DFT results

Compound	Symmetry	Case	Method	Remark	Result
TiN (100), bare	-	inhibitor layer of pivalic acid (bound by tBuCOOH → C5H9O2* + ½ H2), surface cell area 1.78 nm²	rev-vdW-DF2//r²SCAN+rVV10	r2SCAN+rVV10 missed its lab check on layers' densities and losses; its electronic state is in doubt	reaction energy per added molecule (from 3.4 to 3.9 per nm²) -0.47 eV; reaction energy per added molecule (from 3.9 to 4.5 per nm²) 0.69 eV
amorphous 2:1:2 indium-gallium-zinc oxide	-	O atom (bonded to 2 In and 1 Ga; 3.42 Å from the defect) at an O vacancy holding one H (charge +1; as H on metal; the missing O was bonded to 1 In, 1 Ga and 1 Zn; nearest metals Ga at 1.8 Å, Zn at 1.9 Å, In at 2.2 Å, In at 3.5 Å and Ga at 3.5 Å)	r²SCAN	not checked against measurements; a learned potential made the glass; without the cell's charged background, about 0.2 eV higher per unit of positive charge; with the core hole its sign may differ	initial-state O 1s binding-energy shift (relative to its element's mean in the defect-free film) -0.25 eV; initial-state O 1s binding-energy shift (relative to the same atom without the defect) 0.21 eV
sodium–aluminum neutral-atom pair in isolation	-	lowest state found, head-on (180° c.m. scattering), c.m. energies	scalar-relativistic ωB97M-V	not checked against measurements	distance of closest approach (at 1000 eV) 0.3447 Å; distance of closest approach (at 3000 eV) 0.2108 Å
α-Al2O3	-	pair made of carbon substituting for oxygen and hydrogen in an interstitial position (C_{O}–H_{i}), charge +1, C1 symmetry, local vibrational mode: the 3rd highest of 3, a bend or wag of H across its bond to C	HSE06 at r²SCAN's lattice	-	harmonic wavenumber 1139 cm-1
dissociative electron attachment to gas-phase MoHF yielding F⁻ and MoH	-	-	B2GP-PLYP-D3(BJ)//ωB97X-D3(BJ)	not checked against measurements	thermochemical threshold energy at 0 K 1.69 eV
Hf0.5Zr0.5O2:Ba (Pca2₁, 6.25% cation-site substitution, 3.12% of O sites vacant for charge balance)	-	(001) film, +2% epitaxial strain, one Hf15Zr15Ba2O62 SQS supercell	PBEsol	not checked against measurements	mean static permittivity (at fixed strain) 28.5; static permittivity normal to the film (at fixed strain) 29.9; mean optical permittivity 5.23; static permittivity along the long axis a (at fixed strain) 25.5; static permittivity along b (at fixed strain) 30.0; static permittivity along the polar axis c (at fixed strain) 29.9
hcp Co	P6_3/mmc	V_{Co} migration, path: a nearest-neighbour hop in the basal plane	RPBE	this method missed its lab check	migration barrier at a hydrostatic volume change of -1.5% 0.868 eV; migration barrier at a hydrostatic volume change of +1.5% 0.808 eV; migration barrier at -2% biaxial strain in the (001) plane 0.883 eV; migration barrier at +2% biaxial strain in the (001) plane 0.765 eV; migration barrier at -1% strain under uniaxial stress along [100] in the most favourable orientation 0.794 eV; migration barrier at +1% strain under uniaxial stress along [100] in the most favourable orientation 0.801 eV
c-BN	-	sulfur substituting for nitrogen (S_{N}), q = +1, n_def = 1 × 10²⁰ cm⁻³, no scattering by free carriers	PBEsol (partly with r²SCAN force constants) + T-matrix and Boltzmann transport	the same calculation in r2SCAN missed its lab check on dopants that give free carriers	mean phonon-defect scattering rate from the mass change alone (3 THz) 0.051 ns⁻¹; mean phonon-defect scattering rate from the mass change alone (4 THz) 0.17 ns⁻¹; mean phonon-defect scattering rate from the mass change alone (6 THz) 1.1 ns⁻¹; mean phonon-defect scattering rate from the mass change alone (8 THz) 4.9 ns⁻¹; mean phonon-defect scattering rate from the mass change alone (12 THz) 68 ns⁻¹; mean phonon-defect scattering rate from the mass change alone (16 THz) 72 ns⁻¹
the reaction Al(CH3)* + H* → Al* + CH4* on Al-terminated RuAl(100)	-	-	harmonic transition-state theory on rev-vdW-DF2	this method missed its lab check on barriers	log10 of the backward rate constant in s⁻¹ (300 °C, per site at unit coverages) -2.8
O at the Σ13 (510)[001] symmetric tilt grain boundary in fcc Cu	-	one solute per 0.98 nm² of boundary area	r²SCAN	not checked against measurements	free-surface segregation energy from an interstitial site in bulk Cu (negative if bound) (solute at its most stable site on either fracture surface) -2.28 eV
C_i near the SiO2/4H-SiC interface on the polar c-plane faces	-	interface 2, 4H-SiC (000-1) (C face)/amorphous SiO2, d = 0.9 Å into the SiO2, in the +1 charge state bonded to 2 O + 1 Si, in the -2 charge state to 2 O + 2 Si	TASK	one site in one model; one charge is only metastable; includes a wider rearrangement of the stack; the defect moves or rebonds away from this site; not converged with the cell's size; its depth differs with its charge; the same calculation in HSE06 missed its lab check	transition level above valence band of 4H-SiC (-1/-2) 3.64 eV
freestanding rutile-type TiO2 (P42/mnm) nanosheet with (101) faces and a thickness of 6 cation layers	-	2×1 in-plane cell, uptake of 1 H2O per face per 50 Å²	one-shot HSE06 on r²SCAN+rVV10 orbitals and geometries	not checked against measurements; sensitive to the arrangement of H; one-shot gaps come out too wide in this compound; the k-mesh can miss a band edge	electron affinity (mean of both faces) 3.19 eV; theoretical band gap (counting any surface states) 4.04 eV